Simulation summary

When C on Si's site next to Hf on Si's site in β-Si3N4 (P63/m) (charge 0, atom: N with 1 C at 1.35 Å, 1 Si at 1.72 Å and 1 Hf at 2.04 Å, 1.3 Å from the defect) is calculated with PBEsol ΔSCF on r²SCAN geometries (remark: such values missed their lab check), the N 1s XPS chemical shift vs. the equivalent site in the defect-free crystal is 0.21 eV and the N 1s BE shift referenced to the mean over N sites in the pristine host is -0.08 eV.